DFT results

compound	symmetry	theory	result
rhombohedral Ba7Ca2Mn3V2O20	R-3m, no. 166	r2SCAN+U	average net Bader charge per Ba atom 1.60 e; average net Bader charge per Ca atom 1.55 e; average net Bader charge per Mn atom 1.95 e; average net Bader charge per V atom 2.24 e; average net Bader charge per O atom -1.23 e
Rb4CdPu3O12	Im-3m	r2SCAN meta-GGA	heat of formation -2.41 eV/atom